DFT results

We ran r2SCAN on La5Th3Ge6 (R3) and found that its density is 7.65 g/cm^3, its energy above the lowest-energy combination of other phases is 35 meV atom⁻¹, its cohesive energy E$_c$ is 5.21 eV atom⁻¹ and its density of states at the Fermi level is 0.90 per eV per atom.
When FeSi-type osmium monosilicide is calculated with r2SCAN, the density is 13.46 g/cm^3 and the cohesive energy E$_c$ is 6.73 eV atom⁻¹. When it is measured, the density is 13.704 g/cm³ (X-ray).
When Li$_2$Hf$_3$Te$_7$ (R3) is calculated with r2SCAN, the density is 6.68 g/cm^3, the energy above the lowest-energy combination of other phases is 34 meV atom⁻¹ and the cohesive energy E$_c$ is 4.19 eV atom⁻¹.
We ran r2SCAN on Pb$_6$Zr$_{15}$N$_{10}$ (P$\bar{3}$m1) and found that its density is 8.85 g/cm^3, its energy above the lowest-energy combination of other phases is 50 meV atom⁻¹ and its density of states at the Fermi level is 0.39 per eV per atom.
When TlBa$_2$F$_7$ (R$\bar{3}$) is calculated with r2SCAN, the density is 6.01 g/cm^3, the energy above the lowest-energy combination of other phases is 38 meV atom⁻¹ and the cohesive energy E$_c$ is 4.57 eV atom⁻¹.
We ran r²SCAN+D4 on NbMoSb$_3$Se$_2$S$_2$ (P$\bar{1}$) and found that its density is 5.90 g/cm^3, its energy above the lowest-energy combination of other phases is 63 meV atom⁻¹ and its density of states at the Fermi level is 0.28 per eV per atom.
We ran r2SCAN on Chevrel-phase MgMo3Se4 (P-1) and found that its density is 6.25 g/cm^3, its energy above the lowest-energy combination of other phases is -2 meV atom⁻¹ and its cohesive energy E$_c$ is 4.38 eV atom⁻¹.
When Os$_2$Be$_2$SiPH (P1) is calculated with r2SCAN, the density is 10.63 g/cm^3, the cohesive energy E$_c$ is 4.99 eV atom⁻¹ and the density of states at the Fermi level is 0.029 per eV per atom.
When Hf$_2$SbAs (P6$_3$/mmc) is calculated with r2SCAN, the density is 10.62 g/cm^3, the energy above the lowest-energy combination of other phases is -33 meV atom⁻¹, the cohesive energy E$_c$ is 5.46 eV atom⁻¹ and the density of states at the Fermi level is 0.23 per eV per atom.
When La2IrSi3 (Fddd) is calculated with r²SCAN+rVV10, the density is 7.10 g/cm^3, the energy above the lowest-energy combination of other phases is 9 meV atom⁻¹, the cohesive energy E$_c$ is 6.07 eV atom⁻¹ and the density of states at the Fermi level is 0.33 per eV per atom.
When Ti$_3$Ga$_2$N$_2$ (R$\bar{3}$m) is calculated with r2SCAN, the density is 5.83 g/cm^3, the energy above the lowest-energy combination of other phases is 87 meV atom⁻¹, the cohesive energy E$_c$ is 5.44 eV atom⁻¹ and the density of states at the Fermi level is 0.54 per eV per atom.
When ZrTa2C3 (P63/mmc) is calculated with r2SCAN, the density is 11.38 g/cm^3, the energy above the lowest-energy combination of other phases is 77 meV atom⁻¹, the cohesive energy E$_c$ is 8.16 eV atom⁻¹ and the density of states at the Fermi level is 0.24 per eV per atom.
We ran r2SCAN on cubic hafnium pyrovanadate (Pa$\bar{3}$) and found that its density is 3.73 g/cm^3, its energy above the lowest-energy combination of other phases is -41 meV atom⁻¹ and its cohesive energy E$_c$ is 6.48 eV atom⁻¹.
When Ni$_4$AlGeSi$_2$ (P1) is calculated with r2SCAN, the density is 6.97 g/cm^3, the cohesive energy E$_c$ is 4.82 eV atom⁻¹ and the density of states at the Fermi level is 0.338 per eV per atom.
We ran r²SCANh on Ag$_8$MnGa$_7$O$_8$S$_8$ (P1) and found that its density is 5.01 g/cm^3 and its energy above the lowest-energy combination of other phases is 124 meV atom⁻¹.
When Ni8Ir (I4/mmm) is calculated with r2SCAN, the density is 11.06 g/cm^3, the energy above the lowest-energy combination of other phases is 10 meV atom⁻¹, the cohesive energy E$_c$ is 4.92 eV atom⁻¹ and the density of states at the Fermi level is 1.01 per eV per atom.
When MnCo$_2$Si$_2$ (P$\bar{3}$m1) is calculated with r2SCAN, the density is 6.26 g/cm^3, the energy above the lowest-energy combination of other phases is 156 meV atom⁻¹, the cohesive energy E$_c$ is 4.72 eV atom⁻¹ and the density of states at the Fermi level is 0.42 per eV per atom.
We ran r²SCAN+rVV10 on Sc$_3$Sn$_4$N$_2$ (P$\bar{3}$m1) (without spin polarization) and found that its density is 6.17 g/cm^3, its cohesive energy E$_c$ is 5.11 eV atom⁻¹ and its density of states at the Fermi level is 0.519 per eV per atom.
We ran r2SCAN on SrB4O7 (C2) and found that its density is 3.98 g/cm^3, its energy above the lowest-energy combination of other phases is 9 meV atom⁻¹ and its cohesive energy E$_c$ is 6.68 eV atom⁻¹. In the lab, SrB4O7 (Pmn21) shows a density of 4 g/cm³.
We ran r²SCAN+rVV10 on La$_4$Zn$_2$O (I4/mmm) and found that its density is 6.27 g/cm^3, its energy above the lowest-energy combination of other phases is 43 meV atom⁻¹, its cohesive energy E$_c$ is 4.35 eV atom⁻¹ and its density of states at the Fermi level is 0.42 per eV per atom.
We ran r²SCAN+rVV10 on TlAgCd$_2$S$_4$ (P222$_1$) and found that its density is 5.49 g/cm^3, its energy above the lowest-energy combination of other phases is 17 meV atom⁻¹ and its cohesive energy E$_c$ is 3.05 eV atom⁻¹.
We ran r²SCAN+rVV10 on Cs$_6$Zn$_2$O$_5$ (Cm) and found that its density is 5.17 g/cm^3, its energy above the lowest-energy combination of other phases is 14 meV atom⁻¹ and its cohesive energy E$_c$ is 3.15 eV atom⁻¹.
When Cs$_2$LaTh$_5$O$_{11}$N (P$\bar{3}$m1) is calculated with HSE06, the density is 8.37 g/cm^3.
When HfO2 (Pca21) (no spin) is calculated with r2SCAN, the density is 10.47 g/cm^3 and the cohesive energy E$_c$ is 7.80 eV atom⁻¹. Measurements on HfO2 (phase not stated) find a density of 10.108 g/cm³ (X-ray diffraction) and a cohesive energy of 7.815 eV per atom (heats of formation).